DFT results

Q: What does r2SCAN with a full core hole give for an O atom (neighbours In at 2.14 Å (which has 5 O), In at 2.20 Å (6 O), In at 2.26 Å (6 O), In at 2.27 Å (5 O); 3.6 Å from the defect) at an O vacancy (charge +2; the missing O was bonded to 3 In; nearest metals In at 2.3 Å, In at 2.4 Å, In at 2.8 Å, In at 3.6 Å and In at 3.6 Å) in non-crystalline In–Ga–Zn oxide with [In]:[Ga]:[Zn] = 4:1:1 (broadening of 1 eV, energy axis shifted so the ZnO peak matches experiment) (remark: such values missed their lab check; a learned potential made the glass; includes a lasting rearrangement of the glass)?
A: The O K-edge absorption threshold (taken at a cross-section of 0.25 Mb) is 531.33 eV, the O K-edge XAS centroid (528–548 eV) is 537.89 eV, the photon energy of the 1st of 2 absorption maxima at the oxygen K edge is 532.9 eV and the E_peak (O K-edge XAS, 2nd of 2 peaks) is 537.7 eV.

Task: estimate the rev-vdW-DF2 result for the reaction HCOOH* → HCOO* + H* on Rh(111) precovered with 9.9 F per nm² (1.01 nm² cell) (remark: not checked against measurements).
Answer: reaction energy with each species adsorbed separately 0.48 eV

Task: estimate the HISS result for interstitial H near the interface of Si4O5N2 on Si(001) (1.3 Å into the Si from interface 1, bonded to 1 N at charge +1, bonded to 1 Si at charge -1) (remark: one site in one model; shallow levels aren't counted; its depth differs with its charge).
Answer: preferred charge state for a Fermi level at the Si valence-band edge 1 e and equilibrium charge state at EF = EC in Si -1 e

Q: What does r2SCAN+rVV10 give for P42/nmc tetragonal ZrO2 containing 6.25% calcium and 12.5% niobium on the metal sites (stress-free, Zr26Nb4Ca2O64 SQS supercell, one configuration)?
A: The effective number of nearest neighbors of Nb is 5.2, the average first-shell bond length of Nb is 1.974 Å, the effective number of nearest neighbors of Zr is 6.4, the average first-shell bond length of Zr is 2.143 Å, the effective number of nearest neighbors of Ca is 7.6 and the average first-shell bond length of Ca is 2.340 Å.

Task: estimate the DFT (r2SCAN) result for an O vacancy holding one H in amorphous In-Sn oxide (In:Sn = 5:1) (charge -1, with H bonded to In at 1.79 Å, In at 1.97 Å, and 2.34 Å from the nearest O) (remark: a learned potential made the glass; this method's wavenumbers just missed their lab check).
Answer: highest H vibrational frequency in the harmonic approximation 1705 cm⁻¹ and Bader charge of H -0.43 e

Q: What does PBEsol ΔSCF on r2SCAN+rVV10 geometries give for a C atom (bonded to 3 H and N; C-N 1.46 Å) of intact adsorbed Zr(NMe2)4 on HfO2(-111) (monoclinic, clean surface) (coverage 0.76 × 10¹⁴ cm⁻²) (remark: not checked against measurements)?
A: The C 1s XPS binding-energy shift referenced to the 8-atom mean for C bonded to 3 H and N in gaseous Zr[N(CH3)2]4 is -0.09 eV.

Task: estimate the DFT (r2SCAN) result for an O atom (bonded to 2 In and 2 Zn; 2.67 Å from the defect) at an O vacancy (charge 0; the missing O was bonded to 3 In and 1 Ga; nearest metals In at 1.9 Å, In at 2.1 Å, In at 2.3 Å, Ga at 2.9 Å and Zn at 3.3 Å) in non-crystalline In–Ga–Zn oxide with [In]:[Ga]:[Zn] = 3:1:2 (remark: such values missed their lab check; a learned potential made the glass).
Answer: ¹⁷O QCC (C_Q) 2.24 MHz and asymmetry parameter η of the electric field gradient tensor 0.60

Task: estimate the hybrid DFT (HSE06) result for a complex of a nitrogen substitutional on oxygen and a lanthanum substitutional on zirconium in monoclinic zirconium(IV) oxide (ground-state configuration in each charge state) (remark: not checked against measurements).
Answer: Ω_rel at q = 0 14.9 Å³, rate of change of formation energy with (001) in-plane biaxial tensile strain at charge 0 -230 meV/% and ∂E_form/∂ε for [100] uniaxial loading with free lateral relaxation, tensile strain positive, charge 0 -39 meV/%